Simulation summary

At the r²SCAN level, a Zn atom (bonded to 4 O; 2.40 Å from the defect) at interstitial H (charge -1; as H on metal; nearest metals In at 2.0 Å, In at 2.1 Å, Zn at 2.4 Å, Zn at 2.6 Å and Zn at 2.7 Å) in In-Zn-O in the amorphous phase (In:Zn at. ratio 1:3) (remark: such values missed their lab check; a learned potential made the glass; usually not the lowest form at this charge) shows a nuclear quadrupole coupling constant C_Q of ⁶⁷Zn of -25.3 MHz and an EFG asymmetry parameter η of 0.88.
At the r2SCAN+rVV10 level, H2 adsorbed on bare tetragonal W2N(001), of the β-Mo2N type (1.46 nm² cell) (remark: the adsorbed molecule has a nearly broken bond; the slab has a lower form) shows an adsorption-induced change in cell dipole moment, positive with the positive end outward of 0.08 e Å, an adsorbate-induced work function shift of -0.10 eV, a ZPE correction to E_ads of 0.13 eV and an adsorption entropy from harmonic vibrational frequencies at 250 °C and 1 bar of -125 J/(mol K).